Computed values

compound  case  method  remark  equilibrium trap charge state with the Fermi level at E_v of InAs [e]  stable charge state at the CBM of InAs [e]
near-interface arsenic vacancy in the Al2O3/In-terminated InAs(001) stack  8.2 Å into the InAs from interface 2, the lower cation-terminated (001) face of InAs against Al2O3, at a site bonded to 4 In  TASK  one site in one model; shallow levels aren't counted  1  -1
near-interface arsenic vacancy in the HfO2/In-terminated InAs(001) stack  8.1 Å into the InAs from interface 1, the upper cation-terminated (001) face of InAs against HfO2, site bonded to 4 In  HSE06  one site in one model; shallow levels aren't counted  3  1